Hf single atom + V_S(top) + V_S(bottom), nearest pair, in free-standing 1T-TiS2 monolayer (at the top of the penetration barrier) was studied in r2SCAN+rVV10 (remark: the spin state depends on the k-mesh), where its Hirshfeld moment of Hf equals 0.17 μB and its net spin moment equals 3.99 μB.